Simulation summary

compound, method, remark, through-sheet diffusion barrier from where the atom lands [eV]
"one cesium atom on an unsupported, defect-free monolayer of 1H-NbS2", rev-vdW-DF2, not checked against measurements, 13.80
single Na atom on unsupported pristine monolayer hexagonal BN at 6% equibiaxial tensile strain, HSE06+rVV10 on r²SCAN+rVV10 geometries, not checked against measurements, 6.84